{"formula": "C6H5AsO3", "sg": "P2_1/m, no. 11", "case": "under 1 GPa", "xc": "rVV10", "volume [Å³/atom]": 10.2}